Compound	Space group	Functional	Remark	Calculated smallest valence-to-conduction band gap at the same k-point [eV]
Zr3STe3Se2	P1, no. 1	HSE06+D3(BJ)	doubtful	1.199
ScBiO4	C2/c, no. 15	HSE06	-	2.597